compound; space group; system; theory; remark; result
AlH(CH3)2* dissociation to AlH(CH3)* and CH3* on the Al-terminated Al3Ti(110) surface at a precoverage of 6.4 I nm⁻²; -; 1.4 nm² surface supercell; rev-vdW-DF2; "this method missed its lab check on clean surfaces' barriers; the layer has a lower arrangement that the search missed; the surface itself rearranges; counts from the reactant's rearranged layer; it binds differently on the clean surface; the clean surface's value is doubtful"; energy of the transition state less that on the clean surface, both relative to the gas 1.06 eV
rutile GeO2; P4_2/mnm; Ag(Ge), total magnetic moment 2 μB for q = -1 and 1 μB for q = -2; HISS; "the carrier changes its orbital on the way; from an extrapolated curve; such barriers missed their lab check, and real ones can be far lower"; classical capture barrier from the configuration-coordinate curves (electron capture at charge -1) 0.07 eV
Al(CH3)2Cl on the N(CH3)2-modified Al3Ta(110) slab (aluminum termination, initial N(CH3)2 surface density 3.6 per nm²); -; 1.4 nm² surface supercell; rev-vdW-DF2; this method missed its lab check on clean surfaces; "adsorption energy (negative if bound) -0.70 eV; change in adsorption energy from the clean surface (positive if weaker) 0.82 eV"
self-trapped holes (a peroxide at charge +2) in amorphous In-Ga oxide (In:Ga = 1:5); -; on atoms within a few Å of an O site at the top of the valence band, originally bonded to Ga at 1.85 Å, Ga at 1.90 Å, In at 2.23 Å; HSE06 (relaxed in HSE06); "a learned potential made the glass; not checked against measurements, and a related check on crystals missed; one site in one model"; "transition level below conduction band (+2/0) 2.30 eV; transition level below conduction band (+2/+1) 2.01 eV; transition level below conduction band (+1/0) 2.59 eV; transition level above valence band (+2/0) 1.02 eV; transition level above valence band (+2/+1) 1.32 eV; transition level above valence band (+1/0) 0.73 eV"
monoclinic ZrO2; -; (Ca(Zr)–Ta(Zr)) defect complex, charge -2, spin 1/2, about C1 symmetry, nucleus: Zr with 7 O at 2.07 to 2.27 Å, 3.46 Å from the atom with the most spin; r2SCAN on HSE06 geometries; "hardly checked against measurements for such a metal; the isotropic part lacks core polarization; in a test radical the isotropic part was over 25% off the all-electron value"; axial ⁹¹Zr hyperfine coupling b (A∥ = a + 2b) -0.82 MHz
amorphous InGaZnO4 capped with amorphous SiO2 (model no. 2); -; "Ga vacancy with added H (charge 0; 1.3 Å into the amorphous InGaZnO4 from the interface; nearest its centre are O at 0.9 Å, H at 1.1 Å and In at 1.6 Å) in a stack"; PBEsol on HSE06 geometries; "atoms' shifts narrowly missed their lab check; one small model of the interface; includes a wider rearrangement of the stack; atoms move off their sites"; "initial-state Si 2p binding-energy shift caused by the defect (one atom 3.4 Å from the defect's centre) -0.13 eV; initial-state O 1s binding-energy shift caused by the defect (one atom 3.5 Å from the defect's centre) 0.68 eV; initial-state O 1s binding-energy shift caused by the defect (one atom 3.7 Å from the defect's centre) -1.48 eV; initial-state O 1s binding-energy shift caused by the defect (one atom 3.8 Å from the defect's centre, the lower in value of 2 sorts there) -1.69 eV; initial-state O 1s binding-energy shift caused by the defect (one atom 3.8 Å from the defect's centre, the higher in value of 2 sorts there) 0.25 eV; initial-state Zn 2p binding-energy shift caused by the defect (one atom 4.1 Å from the defect's centre) 0.31 eV"
reaction Rh(EtCp)(CO)2* → Rh(CO)2* + (EtCp)* on Rh(111) precovered with 1.3 (EtCp) per nm²; -; 1.57 nm² surface supercell; r2SCAN+rVV10//rev-vdW-DF2; "the same calculation in rev-vdW-DF2 missed its lab check on clean surfaces' barriers; only an estimate, as no saddle converged; the slab's lower magnetic state isn't used; the clean surface's value is doubtful"; energy of the transition state less that on the clean surface, both relative to the gas 0.58 eV
elementary step Ir(CH2CHCH2)(CO)3* → Ir(CO)3* + CH2CHCH2* on Ir(211) at an H precoverage of 5.5 nm⁻²; -; 1.82 nm² surface supercell; optB88-vdW//rev-vdW-DF2; "the same calculation in rev-vdW-DF2 missed its lab check on clean surfaces' barriers; an adsorbed state may be short-lived; it may split as it lands; the barrier may be far too high, as the path may not begin at the reactant's lowest pose"; activation barrier from the adsorbed reactant 0.47 eV
gas-phase dissociative ionization e⁻ + AsCl2(OiPr) → AsCl(OiPr) + Cl⁺ + 2 e⁻; -; -; PBE0-D3(BJ)//ωB97X-D3(BJ); not checked against measurements; thermochemical threshold energy at 0 K 16.37 eV
SiO2; P4_12_12; α-cristobalite type, uniaxial-stress tension in the [110] direction, remaining stresses relaxed; DFT (r2SCAN); past the first instability in r2SCAN; "volume change (at 7.5% tensile strain) 9.7 %; volume change (at 10% tensile strain) 13.7 %; volume change (at 12.5% tensile strain) 17.7 %; volume change (at 13.1% tensile strain) 18.9 %; volume change (at 13.8% tensile strain) 20.0 %; volume change (at 14.4% tensile strain) 20.5 %"
Ga3AlP4; P-43m; Mg on Ga's site, an ordered alloy, with the pure elements as reservoirs; rev-vdW-DF2 with HSE06 band edges; not checked against measurements; "formation energy with Fermi level in mid gap 0.07 eV; most stable charge with Fermi level in mid gap -1 e"
clean Ta(110); -; ordered monolayer of the alcohol C18H38O (R-OH → RO* + ½ H2, R = octadecyl), 5.21 molecules per square nanometre, with 2 in the computational cell; optB88-vdW on rev-vdW-DF2 geometries; not checked against measurements; reaction energy per molecule (from the uncoated surface and the gas, negative if favourable) -4.23 eV